DFT (r2SCAN) gives tetragonal ReNb11Sr8Tl4O40 (P4, tetragonal) a ρ_calc of 6.00 g/cm^3, an energy relative to competing phases of 12 meV atom⁻¹, an atomisation energy per atom of 6.21 eV per atom and a total DOS at the Fermi energy of 0.06 per eV per atom.
DFT (r2SCAN) gives trigonal gallium aluminum oxide (Ga11AlO18) (P3, trigonal) a ρ_calc of 6.27 g/cm^3, an energy relative to competing phases of 19 meV atom⁻¹ and an atomisation energy per atom of 5.03 eV per atom.
DFT (r2SCAN) predicts that tetragonal AlFe2Mn2WVSi (P-4m2, tetragonal) has a ρ_calc of 9.15 g/cm^3, an energy relative to competing phases of 84 meV atom⁻¹ and an atomisation energy per atom of 4.80 eV per atom.
r2SCAN+rVV10 predicts that rhombohedral Cs3BC7 (R-3m, rhombohedral) has a ρ_calc of 2.40 g/cm^3, an energy relative to competing phases of 32 meV atom⁻¹, an atomisation energy per atom of 5.80 eV per atom and a total DOS at the Fermi energy of 0.28 per eV per atom.
r2SCAN+rVV10 gives MgZnS2 (I-42d) a ρ_calc of 3.06 g/cm^3, an energy relative to competing phases of 42 meV atom⁻¹ and an atomisation energy per atom of 3.71 eV per atom.
DFT (r2SCAN) gives Pd3B (Pnma) a ρ_calc of 10.78 g/cm^3, an energy relative to competing phases of -8 meV atom⁻¹, an atomisation energy per atom of 4.89 eV per atom and a total DOS at the Fermi energy of 0.36 per eV per atom. Measurements on Pd3B (Pnma) find a density of 10.925 g/cm³ (X-ray).
DFT (r2SCAN) gives AgAl3AsPS2 (Pmc21) a ρ_calc of 3.46 g/cm^3, an energy relative to competing phases of 30 meV atom⁻¹ and an atomisation energy per atom of 4.01 eV per atom.
DFT (r2SCAN) predicts that cubic Mo3Y2Sr3O6N6 (I4_132, cubic) (nonmagnetic calculation) has a ρ_calc of 4.93 g/cm^3 and an atomisation energy per atom of 5.86 eV per atom.
r2SCAN+U gives monoclinic FeAsO3 (C2/m, monoclinic) a ρ_calc of 3.31 g/cm^3 and an energy relative to competing phases of 70 meV atom⁻¹.
DFT (r2SCAN) gives CsScRu(CN)6 (F-43m) a ρ_calc of 2.35 g/cm^3, an energy relative to competing phases of 32 meV atom⁻¹ and an atomisation energy per atom of 6.08 eV per atom.
OFR2 gives cubic magnesium titanium nitride (MgTi3N4) (Pm-3m, cubic) a ρ_calc of 4.95 g/cm^3 and a total DOS at the Fermi energy of 0.25 per eV per atom.
r2SCAN+rVV10 gives rhombohedral Sc2Mn3Te3O18 (R32, rhombohedral) a ρ_calc of 5.21 g/cm^3, an energy relative to competing phases of 47 meV atom⁻¹ and an atomisation energy per atom of 4.93 eV per atom.
DFT (r2SCAN) gives IrV2O6 (P42/mnm) a ρ_calc of 7.18 g/cm^3, an energy relative to competing phases of 31 meV atom⁻¹, an atomisation energy per atom of 5.78 eV per atom and a total DOS at the Fermi energy of 0.11 per eV per atom.
DFT (r2SCAN) gives cubic Sc6Ni8Zn15 intermetallic (Fm-3m, cubic) a ρ_calc of 6.84 g/cm^3, an energy relative to competing phases of 26 meV atom⁻¹, an atomisation energy per atom of 3.24 eV per atom and a total DOS at the Fermi energy of 0.46 per eV per atom.
DFT (r2SCAN) gives tetragonal La4Cs2O4Te3 (I4/mmm, tetragonal) a ρ_calc of 5.94 g/cm^3 and an atomisation energy per atom of 5.45 eV per atom.
DFT (r2SCAN) predicts that Fe2ZrSi (Fm-3m) has a ρ_calc of 7.51 g/cm^3, an energy relative to competing phases of 257 meV atom⁻¹ and an atomisation energy per atom of 5.19 eV per atom.
DFT (r2SCAN) predicts that orthorhombic Zn3Cs3As2P (Cmcm, orthorhombic) has a ρ_calc of 4.78 g/cm^3, an energy relative to competing phases of 2 meV atom⁻¹ and an atomisation energy per atom of 2.28 eV per atom.
r2SCAN+rVV10 gives tetragonal La2SiO8S (I-4, tetragonal) a ρ_calc of 5.20 g/cm^3 and an atomisation energy per atom of 6.26 eV per atom.
DFT (r2SCAN) gives tetragonal barium strontium fluoride (BaSrF4) (P4/mmm, tetragonal) a ρ_calc of 4.64 g/cm^3, an energy relative to competing phases of 17 meV atom⁻¹ and an atomisation energy per atom of 5.42 eV per atom.
DFT (r2SCAN) gives monoclinic CaYBO6C (P2/c, monoclinic) a ρ_calc of 3.37 g/cm^3, an energy relative to competing phases of 40 meV atom⁻¹ and an atomisation energy per atom of 6.57 eV per atom.
r2SCAN+rVV10 predicts that orthorhombic CuSc2LiRb4P4 (I222, orthorhombic) has a ρ_calc of 3.36 g/cm^3, an energy relative to competing phases of 65 meV atom⁻¹ and an atomisation energy per atom of 3.46 eV per atom.
DFT (r2SCAN) predicts that cubic ytterbium protactinium oxide (Yb2Pa2O7) (Fd-3m, cubic) has a ρ_calc of 9.58 g/cm^3, an energy relative to competing phases of 116 meV atom⁻¹, an atomisation energy per atom of 7.01 eV per atom and a total DOS at the Fermi energy of 1.02 per eV per atom.
r2SCAN+U+rVV10 gives triclinic NiBF5 (P-1, triclinic) a ρ_calc of 3.43 g/cm^3 and an energy relative to competing phases of -7 meV atom⁻¹.
DFT (r2SCAN) predicts that hexagonal La5Ge3C (P6_3/mcm, hexagonal) has a ρ_calc of 6.23 g/cm^3, an energy relative to competing phases of 97 meV atom⁻¹, an atomisation energy per atom of 5.05 eV per atom and a total DOS at the Fermi energy of 0.96 per eV per atom.
r2SCAN+U predicts that orthorhombic magnesium manganese oxide (Mg5Mn2O8) (Immm, orthorhombic) has a ρ_calc of 3.96 g/cm^3 and an energy relative to competing phases of 28 meV atom⁻¹.
DFT (PBEsol) predicts that hexagonal titanium tantalum nitride (TiTa2N3) (P-62m, hexagonal) has a ρ_calc of 12.17 g/cm^3, an energy relative to competing phases of 132 meV atom⁻¹ and a total DOS at the Fermi energy of 0.51 per eV per atom.
DFT (r2SCAN) predicts that trigonal titanium tantalum nitride (Ti2TaN3) (P-3m1, trigonal) has a ρ_calc of 8.93 g/cm^3, an energy relative to competing phases of 107 meV atom⁻¹, an atomisation energy per atom of 6.92 eV per atom and a total DOS at the Fermi energy of 0.43 per eV per atom.
DFT (r2SCAN) predicts that trigonal silver scandium zirconium telluride (AgScZr2Te6) (P312, trigonal) has a ρ_calc of 6.00 g/cm^3 and an atomisation energy per atom of 4.19 eV per atom.
DFT (r2SCAN) predicts that hexagonal scandium iron germanide (ScFeGe) (P-62m, hexagonal) has a ρ_calc of 5.87 g/cm^3, an atomisation energy per atom of 4.76 eV per atom and a total DOS at the Fermi energy of 0.242 per eV per atom.
r2SCAN+rVV10 predicts that HgInP2 (I-42m) has a ρ_calc of 6.02 g/cm^3, an atomisation energy per atom of 2.43 eV per atom and a total DOS at the Fermi energy of 0.381 per eV per atom.
BEEF-vdW predicts that rhombohedral K3Pd8Hg intermetallic (R3m, rhombohedral) has a ρ_calc of 7.51 g/cm^3 and a total DOS at the Fermi energy of 0.90 per eV per atom.
DFT (r2SCAN) gives tetragonal Hf23PaScSi7O64 (P-42m, tetragonal) a ρ_calc of 9.07 g/cm^3, an energy relative to competing phases of 78 meV atom⁻¹ and an atomisation energy per atom of 7.46 eV per atom.